## FeMoSi2 (P21)
GGA-PBEsol results
DOS near EF (about ±0.2 eV): 0.780 states/eV per atom
spin polarization near the Fermi level: 3.55 %
largest single-site spin moment (m_max): 0.268 Bohr magnetons

## ordered W₀.₅Mo₀.₅N (#156), (11-20) surface, 4.4-Å-thick slab
GGA-PBE results
DOS near EF (about ±0.2 eV): 0.470 states/eV per atom

## Cu4Al3 (R-3m)
GGA-PBE results
DOS near EF (about ±0.2 eV): 0.307 states/eV per atom

## LaY (#187), (11-20) surface, 5.3-Å-thick slab
DFT-LDA results
DOS near EF (about ±0.2 eV): 1.949 states/eV per atom